Simulation summary

Ru(PF2)2(PF3)2_ads on ruthenium (0001) | RPBE//rev-vdW-DF2 (remark: the same calculation in rev-vdW-DF2 missed its lab check) | formation energy referenced to solid Ru and gas-phase HF, PH3 and H2: -6.99 eV
substitutional nitrogen impurity (N_O) in an amorphous oxide of Ga and Zn in the atomic ratio 2:1, O site originally coordinated by two Ga (1.85, 2.03 Å) and two Zn (2.12, 2.15 Å), Fermi level at the CBM, relative to ½N2 and ½O2 | HISS (remark: a learned potential made the glass; not checked against measurements, and a related check on crystals missed; one site in one model) | defect formation energy, q = -1: 3.01 eV
CF3CO on I/Rh(111) at an I precoverage of 4.0 atoms/nm², slab cell with a surface area of 1.01 nm² | r2SCAN+rVV10//rev-vdW-DF2 (remark: the same calculation in rev-vdW-DF2 missed its lab check on clean surfaces; the slab's lower magnetic state isn't used) | energy of formation from H2O(g), CH4(g), HF(g) and H2(g): 3.89 eV | coverage-induced change in adsorption energy from the clean surface (positive if weaker): 0.19 eV
SiBr2N(CH3)2 adsorbed on Si-terminated TiSi(210) (axes b < c < a) | rev-vdW-DF2 (remark: this method missed its lab check; some starts fell apart, so it may be short-lived) | E_form relative to CH4, NH3, SiH4, HBr and H2 gases: -2.09 eV
C2 on Hf/N-terminated HfN(100) | rev-vdW-DF2 (remark: this method missed its lab check; the program warned about an electronic state) | E_form using CH4 gas and H2 gas as references: 3.91 eV
Si(CH3)3_ads on nickel (111) | RPBE//rev-vdW-DF2 (remark: the same calculation in rev-vdW-DF2 missed its lab check) | formation energy referenced to gas-phase CH4, SiH4 and H2: 1.09 eV
CH3CO_ads on molybdenum (111) | r2SCAN+rVV10//rev-vdW-DF2 (remark: the same calculation in rev-vdW-DF2 missed its lab check) | formation energy referenced to gas-phase CH4, H2O and H2: 1.27 eV
Cl on O's site in amorphous In-Ga oxide (In:Ga = 3:1), at an O site originally bonded to Ga at 1.84 Å, Ga at 1.88 Å, In at 2.18 Å, Fermi level at the conduction band minimum, against ½Cl2 and ½O2 | HISS (remark: a learned potential made the glass; not checked against measurements; one site in one model) | defect formation energy, q = +1: 2.79 eV
Ni(NO) adsorbate on Ni-terminated δ-Ni2Si(100) (lattice axes b < a < c) | RPBE//rev-vdW-DF2 (remark: the same calculation in rev-vdW-DF2 missed its lab check) | formation energy referenced to solid Ni and gas-phase NH3, H2O and H2: 2.17 eV
Al(CH3)Cp adsorbed on Al/Ni-terminated NiAl(110) | rev-vdW-DF2 (remark: this method missed its lab check) | reaction energy of formation from solid aluminum, gaseous CH4 and gaseous H2: 5.24 eV
BCl2_ads on tungsten (110) | r2SCAN+rVV10//rev-vdW-DF2 (remark: the same calculation in rev-vdW-DF2 missed its lab check; some starts fell apart, so it may be short-lived) | formation energy referenced to gas-phase HCl, BH3 and H2: -3.67 eV
interstitial Cl in amorphous In-Ga-Zn oxide (In:Ga:Zn = 1:3:2), at a site where it rests at charge -1 as a chloride ion, with Cl bonded to Zn at 2.52 Å, Ga at 2.59 Å, Ga at 2.64 Å, In at 2.93 Å, Fermi level at the conduction band minimum, against ½Cl2 | DD-PBE0 (remark: a learned potential made the glass; not checked against measurements; one site in one model; includes a lasting rearrangement of the glass) | defect formation energy, q = -1: -1.84 eV